DFT results

Q: What does r2SCAN ΔSCF on r2SCAN+rVV10 geometries give for a Cl atom (bonded to Hf; one of 4 alike) of intact adsorbed HfCl4 on Si(100)-(2×1):H with H–Si–Si–H dimers (coverage 0.85 per nm²) (remark: its lab check passed, but had no case like this)?
A: The Cl 2p3/2 binding energy (referenced to the vacuum level of the adsorbate-free surface, calibrated to one measured line) is 204.37 eV.

Q: What does r2SCAN ΔSCF on r2SCAN+rVV10 geometries give for a Cl atom (bonded to 3 Ru of the surface) of reacted ClF3 (split into Cl (on Ru) and 3 × F (on Ru)) on (0001) face of ruthenium with 25% of its hcp hollows filled by oxygen in a 2×2 superstructure (coverage 0.99 per nm²) (remark: its lab check passed, but had no case like this; other products may be lower)?
A: The Cl 2p3/2 core-level binding energy relative to E_F (calibrated against one experimental peak) is 198.49 eV.

Q: What does HSE06 ΔSCF on r2SCAN+rVV10 geometries give for a Cl atom (bonded to Zn; accepting an H bond from O; one of 2 alike) of intact adsorbed ZnCl2 on surface-hydroxylated (0001) α-Al2O3 (areal density of bridging OH = 15.3 nm⁻²) (coverage 0.73 per nm²) (remark: its lab check passed, but had no case like this)?
A: The Cl 2p3/2 binding energy (referenced to the vacuum level of the adsorbate-free surface, calibrated to one measured line) is 202.42 eV.

Task: estimate the RPBE ΔSCF on r2SCAN+rVV10 geometries result for a Cl atom (bonded to W, and to Ni of the surface) of intact adsorbed WOCl4 on clean (010)-oriented NiSi surface (Pnma convention, b shorter than a and c) (coverage 0.89 per nm²) (remark: its lab check passed, but had no case like this; the thin slab distorts; the surface is metastable, as it has a lower form; at best metastable, as a reacted form is lower).
Answer: Cl 2p3/2 core-level binding energy relative to E_F (calibrated against one experimental peak) 198.66 eV

Task: estimate the PBEsol ΔSCF on r2SCAN+rVV10 geometries result for a Cl atom (bonded to Al and 2 Ru of the surface) of reacted BCl3 (split into BCl2 (on Ru) and Cl (on Al and Ru)) on bare RuAl(110) (coverage 1.00 per nm²) (remark: its lab check passed, but had no case like this; other products may be lower).
Answer: Cl 2p3/2 core-level binding energy relative to E_F (calibrated against one experimental peak) 198.98 eV

Q: What does r2SCAN ΔSCF on r2SCAN+rVV10 geometries give for a Cl atom (in Cl3Si; bonded to Si, and to Ir of the surface) of reacted SiCl4 (split into Cl3Si (on Ir) and Cl (on Ir)) on bare Ir(111) (coverage 0.98 per nm²) (remark: its lab check passed, but had no case like this; other products may be lower)?
A: The Cl 2p3/2 core-level binding energy relative to E_F (calibrated against one experimental peak) is 198.88 eV.

Task: estimate the r2SCAN ΔSCF on r2SCAN+rVV10 geometries result for a Cl atom (in Cl3Hf; bonded to Hf; accepting an H bond from O; one of 3 alike) of the adsorbed product of the step O-H* + HfCl4 → O-HfCl3* + HCl on α-quartz SiO2(10-10) with 7.6 vicinal silanols per nm² (coverage 0.76 per nm²) (remark: its lab check passed, but had no case like this; the product may have lower forms).
Answer: Cl 2p3/2 binding energy (referenced to the vacuum level of the adsorbate-free surface, calibrated to one measured line) 204.52 eV

Task: estimate the RPBE ΔSCF on r2SCAN+rVV10 geometries result for a Cl atom (bonded to 3 Mo of the surface) of reacted AlCl3 (split into AlCl2 (on O) and Cl (on Mo)) on Mo(110), with half a layer of O in threefold hollows (2×1) (coverage 0.89 per nm²) (remark: its lab check passed, but had no case like this; other products may be lower).
Answer: Cl 2p3/2 core-level binding energy relative to E_F (calibrated against one experimental peak) 199.04 eV

Task: estimate the PBEsol ΔSCF on r2SCAN+rVV10 geometries result for a Cl atom (bonded to Hf of the surface) of the adsorbed product of the step HfCl3* → HfCl2* + Cl* (earlier: HfCl4 dissociates at its bond to Cl) on bare (-111) surface of monoclinic HfO2 (coverage 0.76 per nm²) (remark: its lab check passed, but had no case like this; the product may have lower forms).
Answer: Cl 2p3/2 binding energy (referenced to the vacuum level of the adsorbate-free surface, calibrated to one measured line) 202.83 eV

Task: estimate the HSE06 ΔSCF on r2SCAN+rVV10 geometries result for a Cl atom (bonded to Al of the surface) of reacted SiCl4 (split into Cl3Si (on Al and N) and Cl (on Al)) on pristine AlN(10-10) (coverage 1.08 per nm²) (remark: its lab check passed, but had no case like this; other products may be lower).
Answer: Cl 2p3/2 binding energy (referenced to the vacuum level of the adsorbate-free surface, calibrated to one measured line) 203.50 eV

Q: What does RPBE ΔSCF on r2SCAN+rVV10 geometries give for a Cl atom (bonded to 3 Cu of the surface; one of 2 alike) of the adsorbed product of the step MoO2Cl* → MoO2* + Cl* (earlier: MoO2Cl2 dissociates at its bond to Cl) on clean (111) surface of copper (coverage 1.14 per nm²) (remark: its lab check passed, but had no case like this; the product may have lower forms)?
A: The Cl 2p3/2 core-level binding energy relative to E_F (calibrated against one experimental peak) is 198.29 eV.

Q: What does PBEsol ΔSCF on r2SCAN+rVV10 geometries give for a Cl atom (bonded to Si, and to Si of the surface) of intact adsorbed SiMe3Cl on adsorbate-free β-Si3N4(0001) (coverage 0.67 per nm²) (remark: its lab check passed, but had no case like this; the surface is metastable, as it has a lower form; at best metastable, as a reacted form is lower)?
A: The Cl 2p3/2 binding energy (referenced to the vacuum level of the adsorbate-free surface, calibrated to one measured line) is 206.34 eV.